First-principles data

crystal & symmetry & system & theory & remark & result \\
\hline
P & - & two-dimensional structure & DFT (PBEsol) & - & ionisation energy 6.2 eV \\
C54 TiGe₂ & Fddd & hafnium dopant on a titanium site, 12.5% Hf substitution & DFT (r2SCAN) & - & D(E) averaged from about 0.4 eV below to about 0.4 eV above E_F 0.356 states/eV per atom \\
LiZnSb & F-43m & tin dopant on an antimony site, 1 in every 8 substituted & DFT (PBEsol) & doubtful & net μ_spin per cell 0.371 μB; largest single-site spin moment (m_max) 0.050 μB \\
chalcopyrite AgGaS₂ & - & (1 1 0) surface plane, 4.0 Å thick & HSE06@PBE & - & ionisation energy 7.1 eV \\